Computed values

Compound; Symmetry; Case; Theory; Remark; Result
rhombohedral LaYPS; R3m; neutral native Y interstitial, 52-site supercell; rev-vdW-DF2; -; electronic DOS in a window of about ±0.4 eV centered on the Fermi energy 0.410 states/eV per atom
rhombohedral Ti2W2C3; R3m; Hf on the Ti site (3-fold site), on 1 of 8 sublattice sites; vdW-DF3-opt1; doubtful: it includes the strain energy of another functional's geometry; substitutional energy 0.17 eV
cubic CaLaZnIn(110) surface; F-43m; film 10.7 angstroms in thickness; PET-OMAD-S (machine-learned potential); -; E_surf 0.65 J m⁻²
monoclinic ScBiS2(010) surface; C2/c; film 5.5 angstroms in thickness; AM05; -; electron affinity 4.07 eV
monoclinic Ca4IrPt(001) surface; C2/c; film 5.2 angstroms in thickness; DFT (r2SCAN); -; electronic DOS in a window of about ±0.2 eV centered on the Fermi energy 0.497 states/eV per atom
CsCl-type RuSi; Pm-3m; In substituting for Si, 1 in 16; DFT-PBEsol; -; electronic DOS in a window of about ±0.4 eV centered on the Fermi energy 0.163 states/eV per atom
monoclinic K2Ti2O5 (potassium dititanate); C2/m; (010) facet, film 5.7 angstroms in thickness; DFT-PBEsol; -; electron affinity 1.77 eV
cubic Ti2VIr; Fm-3m; -; LAK; -; magnetic moment per atom 0.49 μB/atom
orthorhombic PtSi; Pnma; Sc substituting for Pt, 1 in 16; PET-MAD-S 1.6 (machine-learned potential); -; substitutional energy 0.78 eV
tetragonal MgZnSn2As4; I-4; Ga on the Sn site (site 1 of 2), on 1 of 10 sublattice sites; MS2; doubtful: it includes the strain energy of another functional's geometry; substitutional energy 0.31 eV
triclinic SiO2 (silica); P1; Fe on the Si site (site 4 of 4), on 1 of 8 sublattice sites; MVS; -; "net spin magnetic moment per cell 4 μB; largest single-site spin moment (m_max) 3.357 μB"
monoclinic Mg4TiSiO8; C2/m; -; hybrid DFT (HSE06); -; "calculated maximum gap around the Fermi energy 4.518 eV; calculated E_LUMO − E_HOMO 4.518 eV"